amorphous ternary oxide containing gallium and zinc in a mole ratio of 2 to 1, O atom (bonded to 3 Ga at 1.90 to 1.92 Å), sample 7, generated by quenching, no defect introduced by DFT (r2SCAN) (remark: such values missed their lab check; a learned potential made the glass) => C_Q(¹⁷O) 6.31 MHz, η_Q 0.11
AlH(CH3)2(ad) → Al(CH3)2(ad) + H(ad) on Al/Sc-terminated Al3Sc(111) precovered with 10.3 × 10¹⁴ Sc atoms/cm², slab area 1.16 × 10⁻¹⁴ cm² per cell by RPBE//rev-vdW-DF2 => apparent activation energy relative to the gas-phase reactant -1.63 eV
W in Pm-3n, no. 223, I in an interstitial position (I_{i}), lowest-energy site, I coordinated by 9 W, host W pushed off lattice sites, relative to I2 gas by PBEsol on rescaled r2SCAN geometries (remark: not checked against measurements; the small cell strains the interstitial, raising its energy) => dissolution energy neglecting zero-point vibrations 11.12 eV, dissolution energy with r2SCAN zero-point correction 11.15 eV
amorphous InGaZnO4 with 6.9 OH per nm², C atom (bonded to 3 H and N; C-N 1.48 Å; one of 2 alike) of intact adsorbed Hf(NEtMe)4, coverage 0.43 per nm² by HSE06 ΔSCF on r2SCAN+rVV10 geometries (remark: not checked against measurements; one small patch, and a learned potential made the glass; the surface is metastable, as it has a lower form; at best metastable, as a reacted form is lower) => core-level shift of C 1s, referenced to C bonded to 3 H and N in isolated Hf(NEtMe)4, mean of 4 such atoms -0.27 eV
polar orthorhombic (Pca21) ZrO2 with La on 3.12% of the cation sites and Cl on 1.56% of the anion sites, stress-free, one quasi-random Zr31LaO63Cl cell, uniform polarization reversal through the tetragonal structure by HSE06 on r2SCAN+rVV10 geometries => calculated band gap (at the transition state) 5.57 eV
gaseous AsH(tBu), name: (tert-butyl)hydridoarsenic by binary-encounter-Bethe (BEB) theory on G0W0 levels//ωB97X-D3(BJ) (remark: not checked against measurements) => total electron impact ionisation cross-section at 70 eV 16.5 Å², total electron impact ionisation cross-section at 100 eV 15.7 Å², total electron impact ionisation cross-section at 200 eV 12.0 Å², total electron impact ionisation cross-section at 500 eV 6.85 Å², total electron impact ionisation cross-section at 1000 eV 4.10 Å²
gaseous Mo(CO)5(NMe3), name: pentacarbonyl(trimethylamine)molybdenum by G0W0@ωB97X-D3(BJ)//ωB97X-D3(BJ) (remark: not checked against measurements) => binding energy of occupied level 7, counted from the highest, with levels of like energy grouped 14.1 eV, binding energy of occupied level 8, counted from the highest, with levels of like energy grouped 14.6 eV, binding energy of occupied level 9, counted from the highest, with levels of like energy grouped 14.8 eV, binding energy of occupied level 10, counted from the highest, with levels of like energy grouped 15.1 eV, binding energy of occupied level 11, counted from the highest, with levels of like energy grouped 15.4 eV, binding energy of occupied level 12, counted from the highest, with levels of like energy grouped 15.6 eV
Si0.5Ge0.5(100), with OH on each dimer's Si and H on its Ge, on alternate sides of the row, etch step (*Ge)2(*GeH)Si(OH) + HBr(g) → (*Ge)(*GeH)SiBr(OH) + *GeH (HBr breaking the Si-Ge back bond), at the Si that starts bonded to O at 1.66, Ge at 2.39, Ge at 2.39 and Ge at 2.46 Å, whose 2.39 Å bond breaks, 1.22 nm² cell by transition-state theory on HSE06-D3(BJ)//r2SCAN+rVV10 (remark: r2SCAN+rVV10 missed its lab check on barriers; one random arrangement of the alloy) => log₁₀ of the barrier-crossing rate (s⁻¹ per free site) from the gas phase at 25 °C and 1 Torr -4.1, log₁₀ of the barrier-crossing rate (s⁻¹ per free site) from the gas phase at 250 °C and 1 Torr -1.5, log₁₀ of the barrier-crossing rate (s⁻¹ per free site) from the gas phase at 600 °C and 1 Torr 0.0, log10(k/s⁻¹) for barrier crossing from the adsorbed state at 25 °C -1.7, log10(k/s⁻¹) for barrier crossing from the adsorbed state at 250 °C 4.4, log10(k/s⁻¹) for barrier crossing from the adsorbed state at 600 °C 7.7
α-cristobalite SiO2 (101) with silanol number α_OH = 4.9 nm⁻² (single silanols), C atom (in C5H12CuNO; bonded to 2 H, N and C) of the adsorbed product of the step O-H* + Cu(dmap)2 → O-Cu(dmap)* + Hdmap (dmap = 1-dimethylamino-2-propoxo), adsorbate coverage of 0.61 per nm² by r2SCAN ΔSCF on r2SCAN+rVV10 geometries (remark: its lab check passed, but had no case like this; the product may have lower forms) => C 1s BE (vs. E_vac of the adsorbate-free surface, one-point calibration to experiment) 291.96 eV
atomic Ru adsorbed on Ru(0001) precovered with 3.9 CO per nm², slab area 1.02 × 10⁻¹⁴ cm² per cell by rev-vdW-DF2 => q_Bader(ads) -0.01 e, work function change upon adsorption, ΔΦ -0.37 eV, highest unscaled harmonic adsorbate frequency ω_max 213 1/cm
amorphous ternary oxide containing indium and gallium in a mole ratio of 1 to 2, O atom (bonded to 1 In and 2 Ga at 1.83 to 2.16 Å), sample 8, generated by quenching, no defect introduced by DFT (r2SCAN) (remark: such values missed their lab check; a learned potential made the glass) => C_Q(¹⁷O) 5.11 MHz, η_Q 0.14
C at an interstitial site near the interface between (0001)-oriented 4H-SiC and its Al2O3 overlayer, 1.0 Å into the amorphous Al2O3 from interface 1, the Si face, (0001), of 4H-SiC against Al2O3, bonded to 1 O + 1 Si at charge +2, bonded to 1 Al + 1 H + 1 O + 1 Si at charge -2 by hybrid DFT (HSE06) (remark: one site in one model; shallow levels aren't counted; includes a wider rearrangement of the stack; the defect moves or rebonds away from this site) => q(E_F = E_VBM), 4H-SiC 2 e, stable defect charge in the n-type limit (E_F = E_CBM) of 4H-SiC -2 e